Calculated properties

Task: estimate the r2SCAN meta-GGA result for cubic CoSi [P2₁3] (B20 structure, relaxed shear on (001) along [110]) (remark: this method missed its lab check).
Answer: ideal-strength-to-shear-modulus ratio 0.173